At the DFT (r2SCAN) level, the (100) surface plane of orthorhombic PtSbSe in Pmn21, no. 31 (10.2 Å thick film) shows a density of states within about 0.2 eV of the Fermi level of 0.398 states/eV per atom.